When an O atom (bonded to C and Hf) of intact adsorbed Hf(OMe)4 on hydroxylated α-Al2O3 (0001) facet with bridge-bonded OH at a surface concentration of 15.3/nm² (adsorbed at a surface density of 0.73 × 10¹⁴ per cm²) is calculated with r2SCAN ΔSCF on r2SCAN+rVV10 geometries (remark: its lab check passed, but had no case like this), the BE(O 1s) relative to E_vac of the surface prior to adsorption (single-line experimental calibration) is 534.49 eV, the O 1s binding energy shift relative to the substrate peak is 0.25 eV, the O 1s CLS in the initial-state approximation, relative to the substrate peak is -0.02 eV and the final-state term of ΔEB(O 1s) relative to the substrate peak is 0.27 eV.

When a surface O atom (bonded to Si, and to Hf of the adsorbate; 0.1 Å above the adsorbate-free surface's top heavy atom) beside the adsorbed product of the step O-H* + HfCp2Me2 → O-Hf(C5H5)2Me* + CH4 on OH-terminated α-cristobalite SiO2(101) bearing 4.9 single Si–OH groups per square nanometer (adsorbed at a surface density of 0.61 × 10¹⁴ per cm²) is calculated with HSE06 ΔSCF on r2SCAN+rVV10 geometries (remark: its lab check passed, but had no case like this; the product may have lower forms), the BE(O 1s) relative to E_vac of the surface prior to adsorption (single-line experimental calibration) is 536.47 eV and the O 1s binding energy shift relative to the substrate peak is -1.48 eV.

We ran r2SCAN ΔSCF on r2SCAN+rVV10 geometries on an O atom (bonded to H and C, and to Hf of the surface; donating an H bond to F) of intact adsorbed EtOH on HfO2(-111) (monoclinic, fluorinated, F coverage 18.3 nm⁻²) (adsorbed at a surface density of 0.76 × 10¹⁴ per cm²) (remark: its lab check passed, but had no case like this; the surface is metastable, as it has a lower form; a bond of the surface opens) and found that its BE(O 1s) relative to E_vac of the surface prior to adsorption (single-line experimental calibration) is 539.78 eV, its O 1s binding energy shift relative to the substrate peak is 1.94 eV, its O 1s CLS in the initial-state approximation, relative to the substrate peak is 0.61 eV and its final-state term of ΔEB(O 1s) relative to the substrate peak is 1.33 eV.

When a surface O atom (bonded to Ru, and to Si of the adsorbate; 0.9 Å above the adsorbate-free surface's top heavy atom) beside reacted SiH3(NiPr2) (split into C6H14NSi (on O and Ru) and 3 × H (on Ru)) on 0.25 ML O(hcp)/Ru(0001)-(2×2) (adsorbed at a surface density of 0.99 × 10¹⁴ per cm²) is calculated with r2SCAN ΔSCF on r2SCAN+rVV10 geometries (remark: its lab check passed, but had no case like this; other products may be lower), the O 1s core-level binding energy relative to EF (calibrated against one experimental peak) is 529.16 eV.

When a surface O atom (bonded to In, and to Hf of the adsorbate; 0.2 Å above the adsorbate-free surface's top heavy atom) beside the adsorbed product of the step O-H* + O-HfCl3* → (O)2HfCl2* + HCl (earlier: HfCl4 binds at O-H and loses Cl as HCl) on a-InGaZnO4 with OH coverage of 6.9 nm⁻² (adsorbed at a surface density of 0.86 × 10¹⁴ per cm²) is calculated with PBEsol ΔSCF on r2SCAN+rVV10 geometries (remark: its lab check passed, but had no case like this; one small patch, and a learned potential made the glass; the surface is metastable, as it has a lower form; the product may have lower forms), the BE(O 1s) relative to E_vac of the surface prior to adsorption (single-line experimental calibration) is 534.70 eV and the O 1s binding energy shift relative to the substrate peak is 0.06 eV.

We ran HSE06 ΔSCF on r2SCAN+rVV10 geometries on a surface O atom (bonded to Zr, and to Zr of the adsorbate; accepting an H bond from O; 0.4 Å above the adsorbate-free surface's top heavy atom) beside the adsorbed product of the step O-Zr(NMe2)3* + H2O → O-Zr(NMe2)2(OH)* + HNMe2 (earlier: Zr(NMe2)4 binds at O-H and loses NMe2 as HNMe2) on hydroxylated monoclinic ZrO2(-111), with 4.5 bridging OH per nm² (coverage 0.75 per nm²) (remark: its lab check passed, but had no case like this; the product may have lower forms) and found that its BE(O 1s) relative to E_vac of the surface prior to adsorption (single-line experimental calibration) is 534.54 eV and its O 1s binding energy shift relative to the substrate peak is -0.09 eV.

When an O atom (in CO; bonded to C; accepting an H bond from N) of reacted CO (turned into CH2NO (with NH2 from the slab, on Si)) on β-Si3N4(0001) slab terminated by 6.0 NH2 and 6.0 NH per square nanometer of surface (adsorbed at a surface density of 0.67 × 10¹⁴ per cm²) is calculated with PBEsol ΔSCF on r2SCAN+rVV10 geometries (remark: its lab check passed, but had no case like this; other products may be lower; less sure, as electrons probably drifted into a level that the hole pulls down), the BE(O 1s) relative to E_vac of the surface prior to adsorption (single-line experimental calibration) is 534.90 eV.

When an O atom (bonded to W, and to Si of the surface) of intact adsorbed WOCl4 on clean NiSi(010) (Pnma setting, b the shortest axis) (adsorbed at a surface density of 0.89 × 10¹⁴ per cm²) is calculated with PBEsol ΔSCF on r2SCAN+rVV10 geometries (remark: its lab check passed, but had no case like this; the thin slab distorts; the surface is metastable, as it has a lower form; at best metastable, as a reacted form is lower), the O 1s core-level binding energy relative to EF (calibrated against one experimental peak) is 531.16 eV.

When an O atom (bonded to 4 Al at 1.82 to 2.14 Å; 4.4 Å into the amorphous Al2O3 from the electrode's outer plane) in a stack of Mo(110)/a-Al2O3/Mo(110) stack with 6.2 extra O atoms per nm² is calculated with r2SCAN ΔSCF (remark: atoms' shifts narrowly missed their lab check; one small model of the interface; the stack has a lower, rebuilt form; the oxide's binding energies are probably too high), the O 1s core-level binding energy referenced to EF and calibrated against one experimental peak is 533.14 eV.

We ran RPBE ΔSCF on r2SCAN+rVV10 geometries on an O atom (bonded to 2 Si and Ti of the surface) of reacted NO (split into N (on Si and Ti) and O (on Si and Ti)) on TiSi2(001) (Strukturbericht C54, clean surface) (adsorbed at a surface density of 0.64 × 10¹⁴ per cm²) (remark: its lab check passed, but had no case like this; the thin slab distorts; the surface is metastable, as it has a lower form; other products may be lower) and found that its O 1s core-level binding energy relative to EF (calibrated against one experimental peak) is 531.40 eV.

When a surface O atom (bonded to Si, and to Mo of the adsorbate; level with the adsorbate-free surface's top heavy atom) beside the adsorbed product of the step O-H* + MoO2Cl2 → O-MoO2Cl* + HCl on Si0.5Ge0.5(100) with OH and H coadsorbed at the Si and Ge sites, respectively, of every dimer, on alternate sides of the row (adsorbed at a surface density of 0.82 × 10¹⁴ per cm²) is calculated with HSE06 ΔSCF on r2SCAN+rVV10 geometries (remark: its lab check passed, but had no case like this; one random arrangement of the alloy; the product may have lower forms; less sure, as electrons probably drifted into a level that the hole pulls down), the BE(O 1s) relative to E_vac of the surface prior to adsorption (single-line experimental calibration) is 536.50 eV.

When a surface O atom (bonded to H and 2 Ga; 0.2 Å below the adsorbate-free surface's top heavy atom) beside reacted acetylacetone (enol) (split into C5H7O2 (on Ga) and H (on O)) on bare β-Ga2O3(010) (coverage 0.73 per nm²) is calculated with HSE06 ΔSCF on r2SCAN+rVV10 geometries (remark: its lab check passed, but had no case like this; the surface is metastable, as it has a lower form; other products may be lower), the BE(O 1s) relative to E_vac of the surface prior to adsorption (single-line experimental calibration) is 537.98 eV and the O 1s binding energy shift relative to the substrate peak is 1.69 eV.